When InMg2N4P [No. 31] is calculated with r2SCAN meta-GGA, the computed Eg^dir is 2.36 eV and the computed energy gap including spin-orbit interaction is 2.36 eV.
We ran r2SCAN meta-GGA on Ruddlesden-Popper Fe2O7Sr3 (remark: the magnetic order is undecided) and found that its net spin moment is 0.65 Bohr magnetons per atom.
We ran G0W0@r2SCAN, with spin-orbit coupling where it matters, at 300 K on ordered Mg0.75Zn0.25O [No. 221] and found that its valence-band density of states mass from G₀W₀ is 5.53 m_e.
We ran r2SCAN+rVV10 on SSe2Y3 [No. 71] and found that its formation energy per atom is -2.12 eV atom⁻¹.
When Zr2Al4C5 [R-3m] is calculated with r2SCAN, quasi-harmonic to first order, the mean linear thermal expansion coefficient at 300 K from r2SCAN is 5.9 ppm/K, the mean linear CTE (300–1000 K, r2SCAN) is 7.49 ppm/K, the Grüneisen γ (300 K, r²SCAN) is 1.39 and the (∂P/∂T)_V at 300 K (r2SCAN) is 3.36 MPa/K.
We ran Boltzmann equation in PET-OMat, on a structure that the potential relaxed and DFT didn't on Ni2Mn3O8 [C2/m] (temperature: 300) and found that its MLIP-predicted mean relative line width of the phonon modes at 300 K from the Peierls-Boltzmann equation is 0.92 %, its κC/(κP + κC) at 300 K (phonon BTE, ML potential) is 1.31 %, its four-phonon scattering fraction for heat-carrying phonons at 300 K (BTE, MLIP) is 3.1 % and its MLIP-BTE mean free path Λ50 at 50% thermal conductivity accumulation at 300 K is 89.8 nm.
As measured, ZnMoO4 (P-1) has a static permittivity of 8.67 (ceramic, microwave frequency). When wolframite-type zinc molybdate is calculated with r2SCANh, the εs is 19.2.
When L12 FePt3 is calculated with phonons alone in PBEsol, with the spins held in order, at 300 K, the electron MFP for e-ph scattering ℓe-ph(300 K) is 5.5 nm and the electron-phonon resistivity ρe-ph at T = 300 K is 21.58 micro-ohm cm.
We ran r2SCAN meta-GGA on the Mg2N4SrU (110) surface [No. 121] (remark: perhaps lowered by a distortion) and found that its γ_surf is 1.01 J/m2.
We ran HSE06, with r2SCAN's spin-orbit correction on BaAg4Te3 [Cmcm] (wavelength: 850, thickness: 1500, diameter: 30, bias: 3, gap: HSE06, bands: hse06, electron mobility: 250, hole mobility: 35) (remark: with an input set by hand) and found that its computed band gap energy Eg of the photodiode material is 0.71 eV.
We ran r2SCAN meta-GGA on AlNZr3 [No. 63] and found that its compression modulus is 146 GPa.
When B4OsTi3 [No. 47] is calculated with r2SCAN meta-GGA, the atomic volume is 10.0 Å³ per atom.
When I2PdTe [No. 2] is calculated with r2SCAN+rVV10, the modulus of rigidity is 11 GPa and the modulus of elasticity in tension is 28 GPa.
When ordered Mg0.25Cd0.75Te [No. 38] is calculated with r2SCANh, the atomic volume is 34.9 Å³ per atom.
When Bi3GaO6 [Cmc21] is calculated with r2SCANh, the atomic volume is 15.4 Å³ per atom.
We ran Boltzmann equation in r2SCAN on AlAsSZn [No. 160] and found that its proportion of κL due to wave-like phonon tunnelling at 300 K (Boltzmann equation, r2SCAN) is 0.56 %, its κph anisotropy ratio (max/min, 300 K, r2SCAN-BTE) is 1.00, its r2SCAN BTE phonon thermal conductivity κph in the direction of poorest heat conduction at 300 K is 17.54 W/m-K, its mean phonon Γ/ω at 300 K (r2SCAN BTE) is 0.99 %, its BTE-calculated mean phonon thermal conductivity κph at 300 K using the r²SCAN functional is 17.56 W/m-K and its r2SCAN orientationally averaged lattice thermal conductivity κ_lat for 20 nm grains at 300 K is 3.82 W/m-K.
When the KLiO4Zn3 (20-1) surface [No. 8] is calculated with r2SCAN meta-GGA (remark: may be polar), the γ_surf is 0.72 J/m2.
When Ga2GeTe [No. 122] is calculated with AMSET without the carriers' screening of phonons (r2SCAN's bands fitted to HSE06's, with spin-orbit coupling), the n-type Seebeck coefficient S (10¹⁹ cm⁻³, 600 K, AMSET) is -199 μV K⁻¹, the polar optical phonon scattering rate of electrons in the pure crystal at 600 K is 13.6 per ps, the ratio of POP to total scattering rate for electrons in the pristine crystal at T = 600 K is 81 % and the electrical conductivity at an electron concentration of 10¹⁹ cm⁻³ and 600 K (AMSET) is 722 S/cm.
When inverse trirutile Mn2O6Te [No. 14] is calculated with r2SCAN meta-GGA (remark: the magnetic order is undecided), the largest atomic magnetic moment is 3.38 Bohr magnetons, the volume magnetization μ0M is 0.00 T and the lowest energy among non-FM spin configurations, referenced to FM is -2 meV per magnetic atom.
We ran linear response in r2SCAN on Sc2Hf3N4 [C2/m] and found that its λe-ph is 0.50.
When NiS6Ti3 [No. 148] is calculated with r2SCAN meta-GGA, the formation energy per atom is -1.40 eV atom⁻¹.
We ran r2SCAN meta-GGA on Sc2Fe3Al [R-3m] and found that its formation energy per atom is -0.25 eV atom⁻¹.
Experiment gives FePSe (P21/c) a density of 6.2 g/cm³ (arsenopyrite type, 298 K, X-ray density). We ran r2SCAN meta-GGA on FePSe [No. 14] and found that its ρ_calc is 6.36 g/cm^3, its energy relative to competing phases is 124 meV atom⁻¹ and its crystal binding energy relative to isolated atoms is 3.79 eV atom⁻¹.
We ran Meep, on r2SCAN on AuSb2Sm [No. 129] and found that its wire-grid extinction ratio (ER) at λ = 365 nm is 30.2 dB and its wire-grid polarizer transmittance at 365 nm is 68 %.